## Hf4Ni3P8 [No. 115], Zr replacing Hf (ZrHf) (10-fold site), x_Zr = 25%
rev-vdW-DF2 results
DOS near E_F (about ±0.4 eV): 0.416 states/eV per atom